Computed values

## HfO2:Ce (Pca2₁, Ce on 6.25% of cation sites), in-plane lattice fixed to the polar phase's (001) plane at -3% biaxial strain, most stable orientation of this phase, one Hf30Ce2O64 special quasirandom structure
r2SCAN results
remark: not checked against measurements
ΔE vs. polar Pca21 film: -62.3 meV per formula unit

## clean tungsten (110) surface, reaction MoCp2H2 → MoH(C5H5)2* + H* (MoCp2H2 = bis(cyclopentadienyl)dihydridomolybdenum) at a full inhibitor layer of (dimethylamino)trimethylsilane (bound by SiMe3(NMe2) → SiC5H14N* + ½ H2; 2.0 per nm²), less one molecule per cell,, 1.48 nm² periodic slab model
rev-vdW-DF2//r²SCAN+rVV10 results
remark: not checked against measurements; from a constrained structure, not a true saddle
ETS relative to the separated reactants: -3.64 eV
ETS − EIS, with the adsorbed state as initial state (IS): 0.24 eV
ΔETS, inhibited minus uninhibited surface, each at its best site: 0.84 eV

## bixbyite In2O3, O vacancy defect, net charge +2 e
r2SCAN results
mean QTAIM charge q(O) of 4 atoms 3.3 Å from the centre of the defect: -1.27 e
mean QTAIM charge q(O) of 2 atoms 3.6 Å from the centre of the defect: -1.27 e
Bader charge of one O atom 3.7 Å from the defect center: -1.27 e

## bare RuAl(110), C atom (bonded to O and Co; one of 3 alike) of intact adsorbed dicobalt hexacarbonyl tert-butylacetylene, coverage 1.00 per nm²
PBEsol ΔSCF on r²SCAN+rVV10 geometries results
remark: not checked against measurements; at best metastable, as a reacted form is lower
core-level C 1s binding-energy shift (relative to C bonded to O and Co in gaseous CCTBA, after adding the adsorbate-free surface's work function): -1.98 eV

## polar orthorhombic (Pca21) HfO2 with N on 3.12% of the anion sites and compensating vacancies on 1.56% of the O sites, stress-free, Hf32O61N2 cell
LDA results
mean static dielectric constant at fixed strain: 21.0
ε11^S (static, a = long axis): 19.1
ε22^S (static): 22.6
κ along the polar axis c (static, fixed strain): 21.3

## rutile GeO2, Al-on-Ge substitution, -1 charge state, excluding phonon scattering by free carriers, isotropic average
PBEsol (partly with r²SCAN force constants) + T-matrix and Boltzmann transport results
remark: the same calculation in r2SCAN missed its lab check on dopants that give free carriers; the defect's scattering is probably a little low
defect density required to reduce the lattice thermal conductivity by 10% at 300 K: 1.5e+20 cm^-3

## the gas-phase dissociative electron attachment e⁻ + COCl2 → CCl2⁻ + O
ωB97M-V//ωB97X-D3(BJ) results
remark: not checked against measurements
Eth (thermochemical, 0 K): 5.65 eV

## α-cristobalite SiO2(101) with 4.9 single silanols per nm², C atom (bonded to H, O and 2 C; one of 4 alike) of intact adsorbed Hf(OiPr)4, coverage 0.61 per nm²
HSE06 ΔSCF on r²SCAN+rVV10 geometries results
remark: not checked against measurements; at best metastable, as a reacted form is lower
core-level C 1s binding-energy shift (relative to C bonded to H, O and 2 C in gaseous Hf(OiPr)4): -0.17 eV

## the reaction cyclo[CH(CH(CH3)2)CH2CH2CH(CH3)CH2CH2]* → cyclo[C(CH(CH3)2)CH2CH2CH(CH3)CH2CH2]* + H* on Ru(10-15)
harmonic transition-state theory on r²SCAN+rVV10//rev-vdW-DF2 results
remark: the same calculation in rev-vdW-DF2 missed its lab check on barriers
log10 of the rate constant of the forward reaction in s⁻¹ at 200 °C: 6.7
log10 of the rate constant of the forward reaction in s⁻¹ at 300 °C: 7.7
log10 of the rate constant of the forward reaction in s⁻¹ at 400 °C: 8.5
log10 of the backward rate constant in site⁻¹ s⁻¹ at 300 °C and unit coverages: 4.5
log10 of the reactive sticking probability at 300 °C: 0.0

## InGaZnO4 (amorphous, low density, 5.24 g/cm³), O atom (bonded to 1 In and 2 Ga; 3.94 Å from the defect) at an O vacancy (charge 0; the missing O was bonded to 1 In, 1 Ga and 1 Zn; nearest metals Ga at 1.5 Å, In at 1.9 Å, Zn at 3.0 Å, Zn at 3.4 Å and Zn at 3.7 Å)
r2SCAN results
remark: such values missed their lab check; a learned potential made the glass
nuclear quadrupole coupling constant C_Q of ¹⁷O: 4.03 MHz
EFG asymmetry parameter η: 0.58

## TaN (P-6m2), WC-type phase, biaxial tension in (10-10), εxx = εyy, σzz = 0, z normal to the plane
PBEsol results
in-plane Cauchy stress (σ1 + σ2)/2 under 12% biaxial strain: 56.5 GPa
in-plane Cauchy stress (σ1 + σ2)/2 under 14% biaxial strain: 58.8 GPa
in-plane Cauchy stress (σ1 + σ2)/2 under 16% biaxial strain: 59.1 GPa
in-plane Cauchy stress (σ1 + σ2)/2 under 18% biaxial strain: 57.1 GPa

## reaction Pt(MeCp)(CH2)(CH3)2* → Pt(MeCp)(CH3)2* + CH2* on Pt(111)
RPBE//rev-vdW-DF2 results
remark: this method puts whole depositions too far uphill
reaction energy at infinite separation of the adsorbed species: -0.53 eV